Computed values

orthorhombic La2Pt4Ga3Si (C222, no. 21), point defect V_{Ga} (q = 0) (5-fold site), 30-atom supercell, elemental reference states; PET-MAD-S 1.6 (machine-learned potential); defect formation energy: 2.04 eV
monoclinic Cu2InSe2S (Cc, no. 9), point defect S_{Se} (q = 0) (next to 2 Cu and 2 In), 36-atom supercell, elemental reference states; HSE06 (remark: doubtful: it includes the strain energy of another functional's geometry); defect formation energy: -0.08 eV
cubic V6CrGe (Pm-3, no. 200), point defect Ge_{Cr} (q = 0), 32-atom supercell, elemental reference states; PBEsol; defect formation energy: -1.71 eV
orthorhombic YRhGe (Pnma, no. 62), point defect Ge_{Rh} (q = 0), 24-atom supercell, elemental reference states; r2SCAN+D3(BJ); defect formation energy: 1.57 eV
cubic Ba4Sb3 (I-43d, no. 220), point defect Sb_{i} (q = 0), supercell size: 28 atoms, chemical potential limit: Ba-rich; PET-MAD-S 1.6 (machine-learned potential); defect formation energy: 2.88 eV
orthorhombic V3Rh5 (Amm2, no. 38), point defect Vac_{Rh} (q = 0) (site 3 of 3), supercell size: 32 atoms, chemical potential limit: Rh-rich; OFR2 (remark: doubtful: it includes the strain energy of another functional's geometry); defect formation energy: 2.88 eV
tetragonal BaPtIrGe2 (I-4m2, no. 119), point defect Pt_{Ir} (q = 0), 25-atom supercell, elemental reference states; HSE06 (remark: doubtful: it includes the strain energy of another functional's geometry); defect formation energy: 0.01 eV
tetragonal ZrGaAl2 (I4/mmm, no. 139), point defect Ga_{Al} (q = 0), 36-atom supercell, elemental reference states; PET-OMAD-S (machine-learned potential); defect formation energy: -0.09 eV
triclinic CdSnSe2 (P-1, no. 2), point defect H_{i} (q = 0), 24-atom supercell, elemental reference states; r2SCAN; defect formation energy: 1.50 eV
TaW3SSe7 (P3m1), neutral Ta-on-W antisite (site 1 of 3), 36-atom cell, from the pure elements; r2SCAN+SOC (remark: doubtful: it includes the strain energy of another functional's geometry); defect formation energy: -0.90 eV
rhombohedral Ga7P3As4 (R3m, no. 160), point defect As_{Ga} (q = 0) (site 1 of 7), 42-atom supercell, elemental reference states; PET-OMat-S (machine-learned potential); defect formation energy: 1.94 eV
tetragonal Nb2CuSn (P4/mmm, no. 123), point defect V_{Nb} (q = 0), 32-atom supercell, elemental reference states; SevenNet-0 (machine-learned potential); defect formation energy: 1.12 eV